[rev-vdW-DF2] CH3C(O)CHC(CH2)O* → CH2C(O)CHC(CH2)O* + H* on Ru(0001) (remark: this method missed its lab check): reaction barrier measured from the adsorbed reactant = 0.17 eV
[RPBE//rev-vdW-DF2] formation of SiBr* and an adsorbed chlorine atom from SiBrCl* on silicon-terminated C49-type TiSi2(021) (Miller indices for a < c < b): reaction barrier measured from the adsorbed reactant = 0.65 eV
[optB88-vdW//rev-vdW-DF2] surface reaction CHCN_ads → CH_ads + CN_ads at the N/Ti-terminated (100) surface of TiN (remark: the same calculation in rev-vdW-DF2 missed its lab check): reaction barrier measured from the adsorbed reactant = 2.19 eV
[RPBE//rev-vdW-DF2] the reaction CCC* → C2* + C* on Al/Ni-terminated NiAl(110): reaction barrier measured from the adsorbed reactant = 1.18 eV
[rev-vdW-DF2] the reaction H2* → 2 H* on Mo(110) precovered with 2.3 PhEt per nm², 1.75 nm² cell, PhEt: ethylbenzene (remark: this method missed its lab check on clean surfaces' barriers; it may split as it lands): reaction barrier measured from the adsorbed reactant = 0.08 eV
[optB88-vdW//rev-vdW-DF2] decomposition of the PF adsorbate to F and P adatoms on silicon-terminated CoSi2(111) (remark: the same calculation in rev-vdW-DF2 missed its lab check): reaction barrier measured from the adsorbed reactant = 0.33 eV
[rev-vdW-DF2] Al(CH3CH(CH2)CH3)2(acac)* dissociation into Al(CH3CH(CH2)CH3)2* and acac* on Al/Rh-terminated RhAl(110), acac: acetylacetonate (remark: this method missed its lab check; the barrier may be too low, as DFT didn't follow the whole path; DFT didn't follow the whole path): reaction barrier measured from the adsorbed reactant = 1.09 eV, Ea,app (from the gas-phase reactant) = -0.70 eV
[rev-vdW-DF2] surface reaction Mo(NH2)I4(ads) → Mo(HI)(NH)I3(ads) on Mo/N-terminated β-Mo2N(001) (remark: this method missed its lab check; only an estimate, as no saddle converged): reaction barrier measured from the adsorbed reactant = 1.72 eV
[rev-vdW-DF2] CHCHCHCHCH* → CHCHCH* + C2H2* on Cu(111) (remark: this method missed its lab check): reaction barrier measured from the adsorbed reactant = 1.37 eV
[r²SCAN+rVV10//rev-vdW-DF2] the reaction Ir(MeCp)(chd)* → Ir(chd)* + (MeCp)* on Ir(111) precovered with 3.7 NH per nm², 1.61 nm² cell, chd: 1,3-cyclohexadiene (remark: the same calculation in rev-vdW-DF2 missed its lab check on clean surfaces' barriers; the search may have missed a lower arrangement of the layer; DFT didn't follow the whole path): reaction barrier measured from the adsorbed reactant = 0.97 eV
[r²SCAN+rVV10//rev-vdW-DF2] CH2NH* → CH2N* + H* on Ni(111) (remark: the same calculation in rev-vdW-DF2 missed its lab check): reaction barrier measured from the adsorbed reactant = 0.78 eV, Ea,app (from the gas-phase reactant) = -0.84 eV
[r²SCAN+rVV10//rev-vdW-DF2] the reaction CuCl* → Cu* + Cl* on Al-terminated θ-CuAl2(001) precovered with 2.7 Al per nm², 1.46 nm² cell (remark: the same calculation in rev-vdW-DF2 missed its lab check on clean surfaces' barriers; the surface itself rearranges; an adsorbed state may be short-lived; the saddle has no imaginary mode on a rigid slab): reaction barrier measured from the adsorbed reactant = 0.08 eV
[optB88-vdW//rev-vdW-DF2] reaction TaH3(Cp)* → TaH2(Cp)* + H* on N-terminated ε-TaN(10-11) (remark: the same calculation in rev-vdW-DF2 missed its lab check): reaction barrier measured from the adsorbed reactant = 0.58 eV
[rev-vdW-DF2] reaction NiCp(NO)* → Ni(Cp)* + NO* on Ni/Si-terminated NiSi(111) (remark: this method missed its lab check): reaction barrier measured from the adsorbed reactant = 0.27 eV, Ea,app (from the gas-phase reactant) = -2.50 eV
[optB88-vdW//rev-vdW-DF2] SiH2I2_ad → SiH2I_ad + I_ad on RhSi(011) (MnP-type, Si-terminated, axes b < a < c) (remark: the same calculation in rev-vdW-DF2 missed its lab check; it probably has a faster way to split): reaction barrier measured from the adsorbed reactant = 0.48 eV, Ea,app (from the gas-phase reactant) = -0.35 eV
[r²SCAN+rVV10//rev-vdW-DF2] the reaction Si2H6* → SiH3SiH2* + H* on Rh(111) precovered with 6.0 Cl per nm², 1.01 nm² cell (remark: the same calculation in rev-vdW-DF2 missed its lab check on clean surfaces' barriers; it may split as it lands; the saddle has no imaginary mode on a rigid slab; the saddle is mainly another motion than the bond's breaking; the slab's lower magnetic state isn't used): reaction barrier measured from the adsorbed reactant = 0.01 eV